Calculated properties

Task: estimate the DFT (r2SCAN) result for AgGeF6 in P-1.
Answer: DOS within ~0.2 eV of EF 0.623 states/eV per atom

Q: What does DFT-PBE give for K2NiF4-type distrontium ruthenate (+2% axial strain along [100] at fixed cross-section)?
A: The DOS within ~0.2 eV of EF is 0.513 states/eV per atom, the spin polarization ratio near the Fermi energy is 11.50 %, the largest atomic spin magnetic moment is 0.388 μ_B, the strain energy is 3.539 meV per atom and the uniaxial stress (+ tensile, − compressive) is 4.044 GPa.

Task: estimate the DFT-PBE result for rock-salt TiN in Fm-3m (remark: doubtful).
Answer: DOS within ~0.2 eV of EF 0.426 states/eV per atom

Q: What does DFT-PBE give for Y2GaSn2As in Amm2 (-2.4% axial strain along [100] at fixed cross-section)?
A: The DOS within ~0.2 eV of EF is 0.376 states/eV per atom and the uniaxial stress (+ tensile, − compressive) is -3.370 GPa.